Relaxed structures from a DFT study of these cases:
- C on O's site with added H near the interface of amorphous HfO2 on amorphous In3GaZn2O8
- C on O's site near the interface of amorphous HfO2 on amorphous In3GaZn2O8

They can include metastable forms and reference structures, such as a clean host or a free molecule. Learned potentials proposed many of the starting structures, and made any amorphous part.

A periodic cell (CGa10Hf40In30O159Zn20, charge +1, net moment 1 μB), relaxed in r2SCAN:
260
Lattice="11 0 0 0 11 0 0 0 26.6804" pbc="T T T"
In 1.739 9.229 0.272
O 4.38 5.718 0.354
O 5.095 10.977 0.503
Ga 0.838 4.068 0.738
O 3.486 8.238 0.743
In 9.627 1.818 0.94
O 10.513 5.378 0.911
Zn 5.091 1.84 1.081
O 0.413 7.768 1.127
O 7.022 5.269 1.417
Zn 6.911 7.356 1.423
O 7.434 9.661 1.486
O 8.857 7.327 1.569
In 9.624 9.38 1.79
O 0.587 2.596 1.902
O 0.712 10.196 1.905
In 1.888 0.94 1.971
O 1.95 5.035 1.977
In 4.88 9.486 1.959
In 3.667 6.49 2.124
Zn 7.239 0.403 2.321
In 8.893 5.253 2.343
O 3.58 2.143 2.404
Zn 5.918 4.107 2.446
Ga 0.746 6.44 2.404
O 9.253 0.399 2.468
O 6.436 2.262 2.505
O 9.158 3.192 2.764
O 5.404 7.589 2.76
O 3.14 10.396 2.927
Zn 3.037 3.775 3.287
O 2.122 7.316 3.313
O 4.607 5.005 3.483
O 5.787 10.693 3.544
O 10.517 5.917 3.661
In 1.554 9.235 3.708
Zn 4.249 0.847 3.817
O 10.281 9.086 3.885
Zn 7.756 2.457 3.955
In 0.009 3.39 3.966
O 7.902 5.626 4.238
O 0.701 1.29 4.254
In 9.966 0.126 4.501
In 5.798 6.582 4.654
In 9.26 7.377 4.664
O 1.869 3.942 4.788
O 8.019 0.696 4.906
O 7.307 8.099 4.863
In 6.651 9.937 5.318
O 3.517 1.364 5.47
O 9.833 3.73 5.636
O 7.08 3.118 5.671
O 3.877 6.949 5.672
O 1.872 9.307 5.766
Ga 8.111 4.676 5.866
In 1.56 1.193 6.211
In 2.64 5.307 6.16
O 6.339 5.535 6.368
O 4.768 9.737 6.352
O 10.687 0.054 6.507
O 9.909 7.948 6.547
Ga 3.383 8.494 6.536
Zn 5.506 3.615 6.841
Ga 4.277 0.447 6.888
In 7.642 1.427 6.912
Zn 0.333 9.181 6.972
O 7.502 10.365 7.179
O 5.587 1.598 7.408
O 1.072 5.618 7.443
O 3.818 4.252 7.464
O 8.823 5.331 7.488
In 10.673 4.043 7.609
O 2.76 0.352 7.9
O 0.894 2.296 7.907
Ga 9.12 7.102 7.936
O 9.129 2.332 7.996
Zn 6.374 6.113 8.17
O 2.892 8.13 8.286
In 10.356 0.597 8.542
O 6.316 4.087 8.745
O 7.515 7.654 8.725
O 0.539 9.789 8.852
Zn 1.509 6.777 8.965
In 7.043 9.804 9.102
Zn 2.191 1.967 9.331
O 10.426 7.098 9.258
Zn 5.445 1.399 9.423
In 8.108 3.418 9.51
In 4.311 4.521 9.498
In 2.682 9.848 9.515
O 7.314 1.13 9.641
O 4.976 10.451 9.636
O 10.188 4.287 9.728
O 9.086 10.053 9.747
O 5.279 6.479 9.822
O 4.02 2.518 9.925
Ga 10.537 8.849 10.249
O 2.667 5.669 10.271
O 10.466 1.218 10.492
O 2.351 0.501 10.742
O 8.027 5.38 10.715
Ga 9.863 5.96 10.699
O 1.336 8.031 10.72
In 7.016 7.19 10.946
In 3.77 7.222 11.131
In 8.554 0.613 11.25
O 1.698 3.02 11.198
O 6.696 9.218 11.242
O 9.163 7.674 11.356
O 8.504 2.787 11.544
In 10.639 3.071 11.494
O 3.571 9.186 11.622
Ga 5.152 10.222 11.593
Zn 0.801 0.432 11.858
In 3.558 1.985 11.968
O 10.803 9.746 12.074
In 2.077 4.816 12.16
O 10.761 5.226 12.213
O 5.467 1.002 12.272
O 4.091 4.098 12.266
Zn 7.781 4.369 12.295
O 5.373 6.765 12.57
In 1.317 8.394 12.789
O 10.793 1.588 13.095
In 9.114 8.851 13.099
O 2.498 6.636 13.241
O 8.185 10.879 13.169
Ga 5.041 5.124 13.444
O 2.514 1.04 13.562
O 5.159 9.996 13.705
C 6.834 4.402 13.879
O 10.671 7.561 13.876
Zn 5.755 8.172 13.914
O 1.248 4.004 13.991
O 7.619 7.935 14.101
Hf 6.312 0.582 14.282
Hf 10.992 5.655 14.343
Zn 3.308 10.432 14.325
Zn 9.635 0.805 14.546
Hf 1.078 2.106 14.699
O 2.154 8.839 14.704
O 7.301 3.483 14.759
O 4.113 5.302 15.102
O 5.052 1.975 15.162
O 9.329 5.343 15.29
O 0.331 0.044 15.419
Zn 7.88 6.657 15.442
Hf 3.056 7.053 15.385
O 7.975 0.893 15.494
O 10.268 2.635 15.472
O 4.839 8.007 15.646
Hf 5.564 3.916 15.945
O 1.256 6.142 15.863
O 5.868 10.787 16.224
O 2.35 2.318 16.256
O 3.037 10.68 16.298
Hf 8.823 3.638 16.42
O 6.674 5.488 16.491
Hf 1.225 9.792 16.637
Hf 4.216 1.13 16.923
O 7.619 7.908 17.044
O 7.011 2.836 17.1
Hf 5.776 8.902 17.214
O 2.54 7.797 17.349
O 10.757 8.219 17.359
Hf 7.608 0.891 17.453
O 4.362 3.463 17.479
O 0.273 4.309 17.571
O 9.373 10.7 17.708
Hf 2.073 3.358 17.929
Hf 0.848 6.492 17.875
O 8.746 4.842 18.025
O 9.257 2.168 18.098
Hf 9.014 8.785 18.347
O 5.741 1.129 18.437
Hf 7.05 6.03 18.42
O 1.208 10.698 18.446
O 5.309 7.367 18.466
O 4.438 9.843 18.519
O 7.155 9.971 18.569
O 3.276 1.785 18.704
O 2.283 5.219 18.841
O 0.836 2.215 19.087
Hf 10.454 0.619 19.192
Hf 10.106 3.76 19.321
O 5.996 4.767 19.384
Hf 3.603 8.126 19.415
Hf 5.219 2.96 19.475
O 8.326 7.212 19.532
O 10.698 5.91 19.553
O 1.486 7.685 19.732
O 10.016 9.451 19.987
Hf 5.835 10.663 20.086
Hf 2.447 0.67 20.16
O 6.837 2.369 20.466
O 9.771 2.002 20.625
O 8.663 4.526 20.589
O 2.659 9.704 20.744
O 4.463 1.021 20.787
Hf 1.537 5.754 20.755
O 3.613 6.598 20.765
O 5.026 8.997 20.928
O 0.557 0.208 20.998
O 0.442 4.007 21.048
O 4.273 3.667 21.154
Hf 9.301 6.327 21.153
Hf 0.658 9.073 21.21
O 7.29 10.622 21.415
O 2.241 1.936 21.755
Hf 7.543 3.443 21.926
O 0.118 6.971 21.916
Hf 0.224 2.148 22.082
O 8.038 7.586 22.116
Hf 4.428 5.462 22.259
O 6.437 5.158 22.38
O 2.268 5.59 22.621
Hf 3.881 9.09 22.633
Hf 4.133 2.125 22.669
Hf 8.19 9.5 22.686
O 1.946 8.55 22.843
O 10.215 9.386 22.798
O 8.883 5.312 23.027
O 4.169 10.995 23.13
O 6.21 2.335 23.195
O 8.952 2.57 23.216
O 4.814 7.34 23.308
O 0.571 0.667 23.716
O 4.06 4.024 23.657
O 0.443 3.248 23.812
Hf 7.272 6.55 23.805
Hf 1.365 6.859 23.879
O 7.267 8.617 24.285
O 8.617 10.895 24.251
Hf 9.737 4.2 24.535
Hf 7.53 1.678 24.633
O 3.207 1.807 24.567
Hf 10.507 10.233 24.7
O 6.132 0.179 24.905
O 10.942 5.887 24.92
O 3.743 9.166 24.878
O 5.773 5.767 25.009
O 2.813 6.293 25.108
Hf 4.126 0.094 25.268
Hf 1.171 1.882 25.253
O 0.584 8.486 25.254
O 8.033 3.492 25.417
O 8.437 6.216 25.462
Hf 3.866 4.299 25.624
Hf 4.514 7.358 25.614
Hf 7.278 9.897 26.093
O 10.855 0.55 26.202
O 10.591 3.112 26.19
O 9.286 9.136 26.219
O 2.169 3.488 26.28
Zn 6.769 4.634 26.303
O 5.298 3.123 26.362
Hf 10.032 7.101 26.363
O 2.395 0.284 26.515
O 7.937 0.963 26.611
O 6.051 8.283 26.586

A periodic cell (CGa10Hf40In30O159Zn20, charge +4), relaxed in r2SCAN:
260
Lattice="11 0 0 0 11 0 0 0 26.6804" pbc="T T T"
In 1.736 9.234 0.287
O 4.381 5.706 0.358
O 5.08 10.991 0.528
Ga 0.845 4.064 0.75
O 3.483 8.237 0.747
In 9.636 1.82 0.945
O 10.519 5.374 0.928
Zn 5.024 1.87 1.058
O 0.443 7.749 1.15
O 6.977 5.298 1.432
Zn 6.915 7.384 1.429
O 7.433 9.621 1.484
O 8.871 7.335 1.602
In 9.609 9.4 1.805
O 0.569 2.598 1.919
O 0.692 10.183 1.92
In 1.852 0.928 2.01
O 1.937 5.02 2.013
In 4.836 9.495 1.965
In 3.635 6.486 2.107
Zn 7.195 0.42 2.163
In 8.866 5.26 2.305
O 3.54 2.137 2.39
Ga 0.724 6.422 2.433
O 9.223 0.417 2.492
O 6.371 2.268 2.471
Zn 5.878 4.124 2.454
O 9.111 3.197 2.711
O 5.374 7.602 2.764
O 3.114 10.389 2.977
Zn 2.979 3.752 3.278
O 2.111 7.278 3.374
O 4.537 5.003 3.5
O 5.784 10.701 3.512
O 10.503 5.859 3.69
In 1.524 9.211 3.718
Zn 4.264 0.875 3.787
Zn 7.744 2.356 3.852
In 10.912 3.397 3.928
O 10.254 9.086 3.904
O 0.68 1.276 4.248
O 7.876 5.673 4.182
In 9.957 0.126 4.534
In 5.732 6.612 4.615
In 9.23 7.376 4.655
O 1.788 3.773 4.816
O 8 0.666 4.913
O 7.258 8.071 5.01
In 6.611 9.949 5.276
O 3.594 1.473 5.444
O 6.959 3.07 5.511
O 9.664 3.594 5.601
Ga 7.998 4.638 5.736
O 3.832 6.943 5.792
O 1.785 9.258 5.793
In 2.526 5.302 6.03
In 1.561 1.495 6.158
O 6.215 5.418 6.219
O 4.721 9.751 6.421
Zn 5.325 3.512 6.483
O 9.868 8.059 6.535
Ga 3.311 8.53 6.523
O 10.636 0.211 6.58
In 7.589 1.498 6.827
Ga 4.254 0.507 6.873
Zn 0.234 9.364 6.963
O 0.791 5.605 7.111
O 3.687 4.065 7.196
O 7.391 10.438 7.179
O 8.714 5.397 7.345
O 5.569 1.626 7.494
In 10.432 4.037 7.575
O 2.643 0.472 7.744
Ga 9.091 7.124 7.846
O 0.729 2.391 7.952
Zn 6.383 6.051 7.966
O 8.924 2.376 8.092
O 2.706 8.232 8.346
In 10.235 0.761 8.626
Zn 1.199 6.668 8.627
O 7.45 7.59 8.636
O 6.306 4.171 8.66
In 6.775 9.654 8.923
O 0.383 9.853 8.958
In 4.297 4.393 9.186
O 10.359 7.168 9.254
Zn 1.915 2.243 9.447
In 2.555 10.169 9.359
Zn 5.381 1.436 9.497
O 2.547 5.451 9.532
O 4.807 10.517 9.531
O 5.16 6.458 9.597
In 7.966 3.531 9.674
O 8.81 10.151 9.656
O 9.924 4.375 9.772
O 3.835 2.512 9.895
Ga 10.185 8.916 10.15
O 7.12 1.72 10.232
In 3.436 7.363 10.183
O 2.1 0.628 10.717
O 10.029 1.394 10.679
Ga 9.695 5.967 10.779
In 6.809 7.114 10.751
O 1.489 7.131 11.049
O 6.4 9.109 10.975
O 7.862 5.325 11.127
O 1.308 3.052 11.203
O 8.983 7.702 11.249
In 8.265 0.422 11.32
O 3.316 9.095 11.406
In 1.761 5.024 11.472
Ga 4.926 10.115 11.544
Zn 0.526 0.396 11.751
O 10.918 9.514 11.836
In 3.394 2.021 11.951
O 3.721 4.19 12.035
In 10.343 3.09 12.069
O 5.205 0.845 12.199
O 10.679 5.294 12.253
O 5.561 6.546 12.627
In 1.556 8.335 12.743
Zn 7.44 5.688 13.018
O 8.005 10.309 13.026
C 8.098 3.063 13.111
In 9.268 8.65 13.112
O 10.737 1.319 13.238
O 7.71 1.865 13.166
Ga 4.184 5.436 13.224
O 2.51 6.361 13.531
O 2.575 0.976 13.582
O 5.172 9.787 13.583
O 7.376 3.931 13.77
O 1.02 3.78 13.926
O 7.777 7.368 13.936
O 10.878 7.585 13.894
Zn 5.91 8.036 13.926
Hf 6.376 0.383 14.194
Hf 0.36 5.637 14.339
Zn 3.415 10.4 14.373
Hf 1.172 1.929 14.745
O 2.381 8.725 14.696
Zn 9.77 0.552 14.799
O 5.225 1.947 15.023
O 4.424 5.238 15.026
O 9.647 5.298 15.295
O 8.059 0.228 15.438
O 0.513 10.874 15.424
Hf 3.21 7.045 15.536
O 10.362 2.309 15.66
Zn 8.264 6.645 15.656
O 5.017 7.935 15.664
Hf 5.811 3.838 15.763
O 1.476 5.974 16.026
O 5.786 10.747 16.133
O 2.48 2.425 16.218
O 3.098 10.749 16.313
O 7.495 2.709 16.366
O 6.92 5.388 16.396
Hf 9.27 3.699 16.557
Hf 1.397 9.739 16.746
Hf 4.37 1.207 16.852
O 7.728 7.921 16.999
Hf 5.867 8.944 17.224
Hf 7.817 0.867 17.339
O 4.785 3.374 17.329
O 2.612 7.874 17.372
O 10.816 8.159 17.375
O 0.163 4.158 17.592
O 9.533 10.678 17.706
Hf 2.011 3.311 17.934
Hf 0.911 6.52 17.963
O 9.256 2.118 18.247
O 8.749 4.77 18.175
O 5.974 1.232 18.316
Hf 7.097 6.006 18.381
O 5.381 7.378 18.438
Hf 9.088 8.778 18.371
O 4.556 9.885 18.532
O 7.264 9.99 18.495
O 1.308 10.668 18.503
O 3.392 1.881 18.664
O 2.302 5.121 18.82
O 0.897 2.135 19.119
Hf 10.505 0.564 19.285
O 6.048 4.768 19.363
Hf 5.277 2.965 19.491
Hf 10.115 3.704 19.49
O 8.37 7.186 19.509
Hf 3.735 8.148 19.488
O 10.76 5.869 19.578
O 1.582 7.651 19.729
O 10.09 9.435 20.001
Hf 2.54 0.669 20.119
Hf 5.949 10.711 20.057
O 6.867 2.373 20.507
O 4.545 1.022 20.731
O 9.856 1.954 20.726
O 8.727 4.508 20.71
O 3.69 6.56 20.742
Hf 1.602 5.72 20.786
O 2.747 9.695 20.751
O 5.124 9.034 20.931
O 0.663 0.169 21.028
O 0.534 3.969 21.075
O 4.338 3.676 21.172
Hf 9.333 6.344 21.196
Hf 0.743 9.063 21.248
O 7.419 10.627 21.347
O 2.324 1.914 21.727
O 0.173 6.962 21.913
Hf 7.54 3.44 22
Hf 0.338 2.105 22.144
O 8.068 7.605 22.113
Hf 4.476 5.471 22.301
O 6.479 5.169 22.408
O 2.316 5.609 22.636
Hf 4.179 2.133 22.689
Hf 3.942 9.117 22.651
Hf 8.245 9.518 22.687
O 10.263 9.388 22.805
O 2.005 8.549 22.851
O 4.228 0.019 23.128
O 8.925 5.361 23.082
O 6.229 2.33 23.243
O 8.94 2.595 23.286
O 4.856 7.357 23.309
O 0.629 0.653 23.745
O 4.079 4.016 23.661
O 0.481 3.236 23.837
Hf 7.306 6.57 23.836
Hf 1.384 6.866 23.904
O 7.312 8.63 24.282
O 8.644 10.91 24.265
O 3.232 1.81 24.576
Hf 9.76 4.19 24.566
Hf 7.54 1.687 24.699
Hf 10.529 10.235 24.724
O 6.154 0.166 24.933
O 10.965 5.888 24.943
O 3.776 9.175 24.872
O 5.785 5.769 25.006
O 2.83 6.286 25.11
Hf 4.147 0.099 25.285
Hf 1.207 1.872 25.299
O 0.61 8.485 25.262
O 8.076 3.488 25.503
O 8.441 6.234 25.51
Hf 3.88 4.288 25.63
Hf 4.523 7.354 25.615
Hf 7.302 9.863 26.081
O 10.863 0.548 26.223
O 10.626 3.105 26.203
O 9.315 9.134 26.233
O 5.328 3.108 26.323
O 2.197 3.476 26.32
Zn 6.779 4.65 26.316
Hf 10.056 7.101 26.383
O 2.4 0.281 26.527
O 6.06 8.274 26.569
O 7.933 0.935 26.666

A periodic cell (CGa10Hf40In30O159Zn20, charge +3, net moment 1 μB), relaxed in r2SCAN:
260
Lattice="11 0 0 0 11 0 0 0 26.6804" pbc="T T T"
In 1.729 9.252 0.303
O 4.362 5.725 0.362
O 5.079 10.989 0.52
O 3.476 8.25 0.749
Ga 0.831 4.083 0.758
O 10.498 5.385 0.912
In 9.618 1.837 0.953
Zn 5.03 1.865 1.069
O 0.419 7.765 1.145
O 6.976 5.301 1.428
Zn 6.903 7.391 1.441
O 7.428 9.643 1.488
O 8.856 7.338 1.596
In 9.613 9.396 1.806
O 0.551 2.619 1.914
O 0.694 10.198 1.927
In 1.837 0.956 2.047
O 1.926 5.034 2.023
In 4.835 9.504 1.978
In 3.637 6.495 2.127
Zn 7.212 0.419 2.244
In 8.86 5.262 2.315
O 3.534 2.169 2.39
Zn 5.878 4.12 2.447
Ga 0.725 6.447 2.435
O 9.232 0.412 2.473
O 6.369 2.264 2.491
O 9.105 3.202 2.724
O 5.375 7.608 2.766
O 3.119 10.414 2.971
Zn 2.992 3.775 3.327
O 2.107 7.317 3.348
O 4.556 5.011 3.49
O 5.782 10.706 3.522
O 10.503 5.861 3.68
In 1.537 9.239 3.737
Zn 4.28 0.904 3.776
Zn 7.724 2.427 3.895
In 10.933 3.428 3.944
O 10.261 9.084 3.904
O 0.693 1.293 4.216
O 7.875 5.646 4.21
In 9.96 0.138 4.505
In 5.75 6.589 4.628
In 9.226 7.374 4.648
O 8.002 0.691 4.886
O 1.808 3.818 4.862
O 7.265 8.078 4.958
In 6.636 9.951 5.285
O 3.56 1.477 5.423
O 6.959 3.103 5.579
O 9.699 3.61 5.617
O 3.848 6.915 5.744
Ga 8.018 4.647 5.8
O 1.838 9.262 5.807
In 1.548 1.436 6.15
In 2.571 5.274 6.161
O 6.253 5.473 6.295
O 4.745 9.768 6.377
O 10.679 0.144 6.521
O 9.872 7.969 6.541
Ga 3.375 8.5 6.508
Ga 4.277 0.52 6.815
In 7.622 1.495 6.821
Zn 5.404 3.584 6.761
Zn 0.247 9.265 6.93
O 7.457 10.434 7.175
O 0.898 5.541 7.339
O 3.728 4.171 7.45
O 8.736 5.309 7.437
O 5.596 1.6 7.479
In 10.479 3.981 7.609
O 2.72 0.525 7.787
O 0.765 2.323 7.949
Ga 9.065 7.07 7.867
O 8.969 2.345 8.092
Zn 6.282 6.088 8.059
O 2.888 8.189 8.327
In 10.249 0.643 8.564
O 6.262 4.153 8.717
O 7.44 7.592 8.654
Zn 1.224 6.599 8.882
O 0.466 9.798 8.881
In 6.909 9.663 8.961
Zn 2.094 2.102 9.336
O 10.291 7.02 9.257
In 2.598 10.087 9.283
Zn 5.435 1.338 9.456
In 4.306 4.433 9.481
O 8.97 10.025 9.645
O 4.89 10.405 9.624
In 7.947 3.491 9.666
O 5.211 6.483 9.733
O 3.956 2.448 9.922
O 9.969 4.219 9.866
O 2.586 5.56 10.024
O 7.205 1.577 10.129
Ga 10.488 8.787 10.227
In 3.491 7.466 10.283
O 10.168 1.254 10.583
O 2.256 0.491 10.72
O 1.292 7.775 10.676
Ga 9.728 5.925 10.784
In 6.923 7.19 10.819
O 7.911 5.361 11.029
O 1.537 2.944 11.143
O 6.652 9.223 11.137
In 8.379 0.325 11.249
O 9.129 7.69 11.324
Ga 5.069 10.109 11.626
In 10.495 3.037 11.664
O 3.541 8.993 11.7
Zn 0.67 0.389 11.757
In 3.505 1.928 11.948
In 1.934 4.812 11.877
O 10.912 9.618 11.993
O 3.99 4.08 12.123
O 10.776 5.215 12.23
O 5.347 0.865 12.283
O 8.4 2.856 12.472
O 5.713 6.547 12.681
In 1.574 8.351 12.696
Zn 7.507 5.526 13.046
O 10.847 1.498 13.12
In 9.296 8.7 13.144
C 7.622 3.54 13.215
Ga 4.346 5.457 13.227
O 8.254 10.598 13.162
O 2.634 6.411 13.296
O 2.602 0.943 13.58
O 5.305 9.863 13.715
O 10.921 7.508 13.845
O 6.762 2.905 13.92
O 1.31 3.903 13.908
O 7.834 7.364 13.908
Zn 5.975 8.067 13.956
Hf 6.335 0.576 14.279
Hf 0.227 5.6 14.355
Zn 3.442 10.355 14.351
Zn 9.722 0.681 14.546
Hf 1.197 2.002 14.675
O 2.329 8.71 14.69
O 4.338 5.245 15.05
O 4.997 1.868 15.233
O 9.528 5.271 15.285
O 8.05 0.567 15.419
O 0.433 10.947 15.384
O 10.373 2.472 15.493
Hf 3.178 7.066 15.523
Zn 8.134 6.618 15.647
O 4.991 7.949 15.666
Hf 5.66 3.808 15.864
O 1.418 6.018 15.962
O 5.895 10.782 16.241
O 2.387 2.302 16.288
O 3.091 10.631 16.297
O 6.769 5.415 16.409
O 7.363 2.804 16.562
Hf 9.226 3.658 16.582
Hf 1.297 9.778 16.685
Hf 4.271 1.08 16.987
O 7.691 7.934 16.998
Hf 5.837 8.946 17.239
Hf 7.737 0.874 17.361
O 4.573 3.413 17.422
O 2.602 7.832 17.376
O 10.794 8.187 17.36
O 0.167 4.177 17.581
O 9.461 10.695 17.707
Hf 2.032 3.313 17.947
Hf 0.892 6.523 17.936
O 8.752 4.849 18.134
O 9.276 2.144 18.198
O 5.921 1.246 18.395
Hf 7.065 6.016 18.384
Hf 9.055 8.788 18.377
O 5.353 7.411 18.477
O 4.503 9.942 18.519
O 7.225 9.979 18.549
O 1.257 10.703 18.463
O 3.34 1.855 18.739
O 2.268 5.156 18.824
O 0.876 2.176 19.143
Hf 10.483 0.591 19.259
O 6.019 4.776 19.36
Hf 5.231 2.983 19.528
Hf 10.117 3.74 19.479
O 8.336 7.208 19.518
Hf 3.681 8.175 19.481
O 10.738 5.894 19.572
O 1.541 7.678 19.725
O 10.061 9.452 19.995
Hf 5.917 10.732 20.09
Hf 2.491 0.688 20.184
O 6.838 2.415 20.534
O 9.819 1.984 20.698
O 8.689 4.53 20.671
O 3.651 6.597 20.748
O 4.512 1.044 20.783
Hf 1.572 5.75 20.781
O 2.701 9.711 20.756
O 5.077 9.06 20.932
O 0.608 0.189 21.031
O 0.489 4.002 21.088
O 4.277 3.703 21.183
Hf 9.305 6.356 21.188
Hf 0.7 9.074 21.251
O 7.378 10.656 21.388
O 2.276 1.934 21.774
O 0.141 6.985 21.909
Hf 7.538 3.476 22.012
O 8.051 7.615 22.121
Hf 0.272 2.128 22.158
Hf 4.441 5.498 22.307
O 6.444 5.191 22.403
O 2.286 5.629 22.635
Hf 4.155 2.156 22.709
Hf 3.912 9.13 22.662
Hf 8.221 9.529 22.702
O 10.24 9.399 22.811
O 1.976 8.567 22.854
O 4.187 0.033 23.142
O 8.889 5.345 23.061
O 6.214 2.36 23.247
O 8.955 2.594 23.27
O 4.833 7.374 23.309
O 0.596 0.675 23.749
O 4.06 4.045 23.672
O 0.469 3.26 23.841
Hf 7.28 6.582 23.837
Hf 1.369 6.885 23.912
O 7.285 8.642 24.287
O 8.63 10.918 24.266
O 3.222 1.835 24.593
Hf 9.748 4.207 24.568
Hf 7.532 1.692 24.689
Hf 10.513 10.245 24.735
O 6.137 0.185 24.924
O 10.943 5.907 24.931
O 3.758 9.185 24.877
O 5.767 5.787 25.012
O 2.814 6.305 25.112
Hf 4.127 0.112 25.294
Hf 1.188 1.885 25.307
O 0.597 8.501 25.269
O 8.046 3.508 25.467
O 8.43 6.24 25.491
Hf 3.862 4.303 25.643
Hf 4.508 7.372 25.634
Hf 7.28 9.89 26.099
O 10.848 0.556 26.228
O 10.6 3.114 26.2
O 9.291 9.143 26.229
O 5.307 3.129 26.347
O 2.169 3.502 26.313
Zn 6.762 4.657 26.315
Hf 10.036 7.113 26.383
O 2.385 0.3 26.525
O 7.924 0.96 26.648
O 6.053 8.284 26.575
